1. BiZnEu (P6_3/mmc, hexagonal): DFT-HSE06 calculated energy band gap 0.00 eV
2. Hf3GeO (Cmcm, orthorhombic), +2.4% uniaxial strain parallel to [100]: DFT-r2SCAN calculated energy band gap 0.00 eV
3. Pb2MgSbBi (Cmc2_1, orthorhombic): DFT-HSE06 (remark: doubtful: the result may owe much to the strain of another method's geometry) calculated energy band gap 0.00 eV
4. ZnFe2RuC (P4/mmm, tetragonal), +3.6% uniaxial strain parallel to [001]: DFT-HSE06 (remark: doubtful) calculated energy band gap 0.00 eV